DFT results

Q: What does transition-state theory with Eckart tunneling on ωB97M-V//ωB97X-D3(BJ) give for the gas-phase protolysis Mo((CH3)3CN)2Cl2 + HCOOH → Mo((CH3)3CN)2(HCOO)Cl + HCl (remark: this method missed its lab check on rates; a lower saddle may exist)?
A: The log10 of the reaction probability per collision (100 °C, high-pressure limit) is -9.3, the log10 of the reaction probability per collision (200 °C, high-pressure limit) is -8.6, the log10 of the reaction probability per collision (300 °C, high-pressure limit) is -8.1 and the log10 of the reaction probability per collision (400 °C, high-pressure limit) is -7.7.

Q: What does PBEsol on r2SCAN geometries give for nickel diffusing by the vacancy mechanism in NbN [P6̄m2] (on the N sublattice, in a pair with one N vacancy) (remark: not checked against measurements)?
A: The solute-vacancy binding energy (positive if they attract) is 0.78 eV.

Task: estimate the rev-vdW-DF2 result for the reaction AlH(CH3)2* → Al(CH3)2* + H* on Al-terminated γ-TiAl(110) precovered with 10.2 CH3 per nm² (1.37 nm² surface supercell) (remark: this method puts whole depositions too far uphill; the surface itself rearranges; an adsorbed state may be short-lived; it may split as it lands; a bond is so stretched that an adsorbate may be little more than its pieces; the layer rearranges into a higher form than its reference, and a lower one may exist; the layer rearranges into a lower form than its reference; the layer has a lower arrangement that the search missed; may include a further rebuilding of the surface).
Answer: reaction energy (each species adsorbed separately) -0.13 eV

Task: estimate the hybrid DFT (HSE06) result for Zn on Ga's site next to Zn on Ga's site in wurtzite GaN [P63mc] (charge -1, spin 1/2, about Cs symmetry, nucleus: Zn with 4 N at 1.99 to 2.06 Å, part of the defect, 2.06 Å from the atom with the most spin, mean of 2 alike).
Answer: quadrupole coupling eQVzz/h of ⁶⁷Zn 24.7 MHz, field-gradient asymmetry η 0.52, net spin on the atom (in its Voronoi cell) 0.036 electrons, net s spin on the atom (in its PAW sphere) -0.008 electrons, net p spin on the atom (in its PAW sphere) 0.013 electrons and net d spin on the atom (in its PAW sphere) 0.035 electrons

Q: What does HISS give for hydrogen in an interstitial position next to titanium incorporated on the hafnium sublattice in m-HfO₂ (overall spin moment 1 μB when the defect charge is -2, 2 μB when it is -3) (remark: the pair isn't bound at some charges; such barriers missed their lab check, and real ones can be far lower)?
A: The classical capture barrier from the configuration-coordinate curves (electron capture at charge -2) is 0.08 eV and the Marcus capture barrier (electron capture at charge -2) is 0.08 eV.

Task: estimate the LAK with a full core hole on r2SCAN geometries result for an O atom (neighbours Ga at 1.95 Å (which has 4 O), Ga at 2.00 Å (4 O), In at 2.07 Å (4 O), Zn at 2.11 Å (5 O); 2.44 Å from the defect) at an O vacancy (charge +2; the missing O was bonded to 2 In, 1 Ga and 1 Zn; nearest metals Zn at 2.0 Å, In at 2.4 Å, Ga at 2.6 Å, In at 2.8 Å and Zn at 3.2 Å) in InGaZnO₄ quenched into the amorphous state at 3 K ps⁻¹ (broadening of 1 eV, energy axis shifted so the ZnO peak matches experiment) (remark: such values missed their lab check; a learned potential made the glass).
Answer: onset of the O K-edge absorption (where the cross-section reaches 0.25 Mb) 531.84 eV, centroid of the O K-edge absorption (over 528 to 548 eV) 538.62 eV, peak energy of the O K-edge absorption (1st of 2 peaks) 535.2 eV and peak energy of the O K-edge absorption (2nd of 2 peaks) 543.7 eV

Q: What does LAK on r2SCAN geometries give for an O atom (bonded to 3 In; 2.75 Å from the defect) at an O vacancy with one H 3.3 Å away (charge -1; as H on metal; the missing O was bonded to 3 In; the metals nearest to the vacant site are In at 1.4 Å, In at 1.9 Å, In at 2.3 Å, In at 3.1 Å and In at 3.8 Å) in amorphous In2O3 (remark: such values missed their lab check; a learned potential made the glass; metals trap two of the electrons, and in HSE06 such forms are almost never as stable as charge +1)?
A: The quadrupole coupling C_Q of ¹⁷O is 3.95 MHz.

Q: What does DFT (r2SCAN) give for Mn on Si's site in HfSiO4 [I41/amd]?
A: The unpaired electrons (charge +2) is 1, the unpaired electrons (charge +1) is 2, the unpaired electrons (charge 0) is 3, the unpaired electrons (charge -1) is 4, the unpaired electrons (charge -2) is 5 and the local moment on the Mn atom (charge +2, in its PAW sphere) is 1.04 μB.

Q: What does r2SCAN ΔSCF on r2SCAN+rVV10 geometries give for an I atom (bonded to 2 Zr of the surface) of reacted TiI4 (split into I3Ti (on O and Zr) and I (on Zr)) on clean (1̄11) face of ZrO₂ in the monoclinic phase (adsorbate coverage of 0.75 per nm²) (remark: its lab check passed, but had no case like this; other products may be lower)?
A: The core-level I 3d5/2 binding energy (from the vacuum level of the adsorbate-free surface, calibrated to one measured line) is 623.87 eV.

Task: estimate the transition-state theory on RPBE//r2SCAN+rVV10 result for the reaction Si-N-H* + BCl3 → Si-N-BCl2* + HCl (next cycle's ligand exchange; following N-H* + SiCl4 → N-SiCl3* + HCl and then N-SiCl3* + NH3 → N-SiCl2(NH2)* + HCl and then N-SiCl2(NH2)* + NH3 → N-SiCl(NH2)2* + HCl and then N-SiCl(NH2)2* + NH3 → N-Si(NH2)3* + HCl; the grafted Si is bonded to one NH of the surface) on NH₂/NH-terminated β-Si₃N₄(0001) (6.0 and 6.0 nm⁻², respectively) (1.50 nm² surface cell) (remark: r2SCAN+rVV10 missed its lab check on barriers).
Answer: log10 of the rate constant of crossing the barrier in s⁻¹ (from the adsorbed state, 100 °C) 1.2, log10 of the rate constant of crossing the barrier in s⁻¹ (from the adsorbed state, 200 °C) 3.8, log10 of the rate constant of crossing the barrier in s⁻¹ (from the adsorbed state, 300 °C) 5.4 and log10 of the rate constant of crossing the barrier in s⁻¹ (from the adsorbed state, 400 °C) 6.6

Task: estimate the DFT (r2SCAN) result for wurtzite Al0.67Sc0.33N with Si on 8.33% of the cation sites and C on 8.33% of the anion sites (stress-free, one quasi-random Al28Sc16Si4C4N44 cell, uniform polarization reversal through the layered hexagonal structure) (remark: the same calculation in r2SCAN+rVV10 missed its lab check; real films switch at far lower fields).
Answer: intrinsic coercive field from the path's steepest slope (forward) 16.3 MV/cm and intrinsic coercive field from the path's steepest slope (backward) 16.1 MV/cm

Q: What does r2SCAN+rVV10 give for a surface O atom (bonded to 3 Al, and to Ga of the adsorbate; 2.0 Å below the adsorbate-free surface's top heavy atom) beside intact adsorbed GaEt3 on amorphous Al2O3 with 7.2 F per nm² (coverage 0.90 per nm²) (remark: one small patch, and a learned potential made the glass; the surface is metastable, as it has a lower form; a bond of the surface opens)?
A: The shortest bond length O-Al is 1.81 Å, the longest bond length O-Al is 1.93 Å and the bond length O-Ga (to the adsorbate) is 2.16 Å.

Q: What does DFT (r2SCAN) give for iron diffusing by the vacancy mechanism in WC [P6̄m2] (at a C lattice site with a paired C vacancy, rich limits bounded by the pure elements or by spontaneously forming vacancies, no competing compounds included) (remark: this method missed its lab check; an upper bound; a lower path may be missing; diffusion in real samples may be far faster)?
A: The activation energy of diffusion with equilibrium vacancies (W-rich) is 4.30 eV and the activation energy of diffusion with equilibrium vacancies (C-rich) is 4.76 eV.

Q: What does PBEsol + Kubo-Greenwood give for random substitution of aluminum by nickel in Al [Fm3̄m] (defect-to-lattice-site ratio 12.0:100, frozen ions, orientationally averaged)?
A: The residual resistivity is 20.0 μΩ cm and the residual resistivity per defect concentration is 1.7 μΩ cm per % of sites.

Q: What does HSE06 on r2SCAN geometries give for a Zn atom (bonded to 5 O at 2.00 to 2.17 Å) in amorphous In-Ga-Zn oxide (In:Ga:Zn = 5:1:3) (defect-free, quenched sample 6) (remark: such values missed their lab check; a learned potential made the glass)?
A: The quadrupole coupling C_Q of ⁶⁷Zn is -11.4 MHz.

Task: estimate the r2SCAN+rVV10//rev-vdW-DF2 result for the reaction Ru(Me-amd)2(CO)2* → Ru(CH3NC(CH3)NCH2)(Me-amd)(CO)2* + H* on Ru(10-15) precovered with 5.9 Si per nm² (1.69 nm² cell, Me-amd: N,N'-dimethylacetamidinate) (remark: the same calculation in rev-vdW-DF2 missed its lab check on clean surfaces' barriers; it binds differently on the clean surface).
Answer: energy of the transition state less that on the clean surface, both relative to the gas 3.38 eV

Task: estimate the r2SCAN+rVV10 result for W(NtBu)2(NMe2)2 adsorbed on bare TiN(111), ending in Ti (undissociated, 0.68 molecules/nm²) (remark: partly dissociated, with a bond stretched by over 18%; may include a change of the slab's magnetic state; the slab's magnetism is unchecked; the slab's magnetism is probably much exaggerated; at best metastable, as a reacted form is lower in r2SCAN+rVV10).
Answer: net Bader charge on the adsorbate -3.15 e, work function change on adsorption -1.61 eV and magnitude of the adsorbate's Hirshfeld spin moment 0.69 μB

Q: What does LC-ωPBE-D3(BJ)/SMD//B3LYP-D4 give for the Ge(GeH₃)(SiH₃)(OH)-SiH₃ + CH3C(O)OOH reaction in water (Ge-Si bond oxidation, cluster model of SiGe) (3 additional explicit water molecules, 1 M etchant, stepwise oxidation) (remark: this method missed its lab check; the vibrations don't confirm a saddle)?
A: The Gibbs energy of the first transition state relative to the separated reactants (Si-O forms, 25 °C) is 75.9 kJ/mol.

Task: estimate the transition-state theory with Eckart tunneling on PBE0-D3(BJ)//ωB97X-D3(BJ) result for the protonolysis channel of the gas-phase AlH(CH₃)₂ + CH₃C(O)OH reaction leading to Al(CH₃C(O)O)(CH₃)₂ + H₂ (remark: the same calculation in ωB97M-V missed its lab check on rates; in ωB97M-V at 300 °C it's limited by collisions, so only an upper bound; overstated, as the saddle lies below the reactants).
Answer: log10 of the rate constant in cm³ molecule⁻¹ s⁻¹ (100 °C, high-pressure limit) -9.4, log10 of the rate constant in cm³ molecule⁻¹ s⁻¹ (200 °C, high-pressure limit) -9.3, log10 of the rate constant in cm³ molecule⁻¹ s⁻¹ (300 °C, high-pressure limit) -9.3 and log10 of the rate constant in cm³ molecule⁻¹ s⁻¹ (400 °C, high-pressure limit) -9.3

Q: What does r2SCAN+rVV10 give for a N monomer on bare InAs(110)?
A: The distance to the nearest As atom (at the easiest hop's saddle) is 1.87 Å, the height above the clean surface's outermost atom (at the easiest hop's saddle) is -0.84 Å, the Bader charge (at the easiest hop's saddle) is -1.19 e and the magnitude of its Hirshfeld spin moment (at the easiest hop's saddle) is 0.13 μB.

Q: What does DFT (r2SCAN) give for magnesium incorporated on the silicon sublattice next to aluminum incorporated on the silicon sublattice in 4H-SiC [P6₃mc] (energetically preferred configuration in each charge state) (remark: the spin is unsure; not checked against measurements)?
A: The transition level above valence band (0/-1) is 0.48 eV, the pressure coefficient of the transition level's height above the valence band (0/-1) is 1 meV/GPa and the pressure coefficient of the transition level's depth below the conduction band (0/-1) is 1 meV/GPa.

Q: What does r2SCAN+rVV10 on r2SCAN geometries give for (101̄0) cleavage through a layer of substitutional Zn on Al sites in AlN [P6₃mc] (B4 structure, planar density of zinc atoms 1.62/nm², equivalent to 1 in 4 primitive cells of the plane, zero net cell charge, atomic layers 1.79 Å apart at the cleavage plane, each half ending in Al and N) (remark: not checked against measurements; may depend on the slab's thickness)?
A: The change in the relaxed work of separation per Zn atom (its segregation energy from the crystal to the new surface, negative if it embrittles) is -1.59 eV, the relative change in the relaxed work of separation (from the pure crystal's) is -7.9 % and the relaxed work of separation (both faces together) is 4.83 J/m².

Q: What does LAK on r2SCAN geometries give for GaN (space group P63mc) doped with 2.7×10²¹ cm⁻³ Ca (6.25% of the Ga sublattice) (periodic dopants in the neutral charge state, lattice vectors of the r2SCAN-relaxed undoped host, spin-orbit effects omitted) (remark: not checked against measurements; one dopant per cell can't show mixed charge states)?
A: The number of free carriers per dopant in the host's bands is 0.00.

Task: estimate the rev-vdW-DF2 result for the band of the antisymmetric C-H stretch of CH3 bonded to C (6 modes per cell) at the reacting site after the step Si-H* + Hf(NEtMe)4 → Si-Hf(NEtMe)3* + HNEtMe on Si₀.₅Ge₀.₅(100)-(2×1) with the single dangling bond of every dimer atom passivated by H (1.2 nm² supercell) (remark: one random arrangement of the alloy; the product may have lower forms).
Answer: harmonic wavenumber (intensity-weighted mean) 3010 cm-1

Q: What does ωB97M-V//ωB97X-D3(BJ) give for the gas-phase dissociative electron attachment e⁻ + NbF5(NMe3) → NbF5⁻ + NMe3 (remark: not checked against measurements)?
A: The thermochemical threshold energy at 0 K is -0.63 eV.

Q: What does DD-r2SCAN give for Be on Ga's site next to Fe on Ga's site in beta-Ga2O3 [C2/m] (in its lowest form at each charge) (remark: the supercell may bias an open shell's anisotropy; not checked against measurements)?
A: The slope of the formation energy with tensile biaxial strain in the (001) plane (charge +1, Fermi level at the valence band top) is 259 meV/% and the slope of the formation energy with tensile strain under uniaxial stress along [100] (charge +1, Fermi level at the valence band top) is 68 meV/%.

Task: estimate the PBE0-D3(BJ)//ωB97X-D3(BJ) result for the reactant complex of the gas-phase oxidative addition Ru(chd)(CO)2 + H2S → RuH(chd)(SH)(CO)2 (singlet; chd: 1,3-cyclohexadiene) (remark: not checked against measurements).
Answer: enthalpy at 298 K relative to the separated reactants -91.8 kJ/mol

Q: What does r2SCAN on r2SCAN+rVV10 geometries give for a surface O atom (bonded to 3 La, and to Hf of the adsorbate; 0.3 Å below the adsorbate-free surface's top heavy atom) beside the adsorbed product of the step O-H* + O-Hf(C5H5)(NMe2)2* → (O)2Hf(C5H5)(NMe2)* + HNMe2 (earlier: HfCp(NMe2)3 binds at O-H and loses NMe2 as HNMe2) on hydroxylated hexagonal La₂O₃(0001) (10.0 OH/nm²) (adsorbate coverage of 0.83 per nm²) (remark: one of several forms of this termination; the surface is metastable, as it has a lower form; the product may have lower forms; a little less sure, as it converged slowly)?
A: The Bader charge of O (with the core hole, counting its charge) is -0.79 e.

Q: What does rev-vdW-DF2 give for the reaction Ni(CH3CH(CH2)CH3)Cl* + H* → NiCl* + CH3CH(CH3)CH3* on Al-terminated NiAl(100)?
A: The Ni-C distance in the transition state (breaking bond) is 2.07 Å, the C-H distance in the transition state (forming bond) is 1.62 Å, the magnitude of the transition state's imaginary frequency (rigid slab) is 902 cm-1, the net Bader charge on the adsorbate in the transition state is -2.08 e and the zero-point correction to the forward barrier is 0.05 eV.

Q: What does LAK ΔSCF on r2SCAN geometries give for an O atom (neighbours Ga at 1.82 Å (which has 4 O), Ga at 1.86 Å (4 O), Zn at 1.91 Å (3 O); 3.62 Å from the defect) at an O vacancy (charge 0; the missing O was bonded to 2 Ga and 1 Zn; nearest metals Ga at 0.9 Å, Ga at 2.0 Å, Zn at 2.2 Å, Zn at 2.9 Å and Ga at 3.2 Å) in amorphous oxide with a metal composition of In:Ga:Zn = 2:3:1 (remark: not checked against measurements; a learned potential made the glass; includes a lasting rearrangement of the glass)?
A: The core-level O 1s binding-energy shift (relative to its element's mean in the defect-free film) is 0.76 eV.

Task: estimate the RPBE//rev-vdW-DF2 result for the reaction WCl6(g) + B2H6(g) → W(s) + 2 BCl3(g) + 3 H2(g) (remark: this method missed its lab check, putting depositions too far uphill).
Answer: electronic reaction energy -1.58 eV, reaction free energy with each gas at 1 bar (200 °C) -3.79 eV, reaction free energy with each gas at 1 bar (300 °C) -4.16 eV and reaction free energy with each gas at 1 bar (400 °C) -4.55 eV

Task: estimate the r2SCAN + one-dimensional multiphonon theory with HSE06 coupling result for carbon in an interstitial position next to substitutional gold in diamond cubic Si (overall spin moment 1 μB when the defect charge is 0, 0 μB when it is -1) (remark: the spin is unsure; the same atoms are lower as another defect; may be a broken-symmetry spin state; from an extrapolated curve; other routes probably dominate; such values missed their lab check badly, and real capture can be far faster).
Answer: direct multiphonon capture cross-section at 300 K (electron capture at charge 0) 4.7e-20 cm²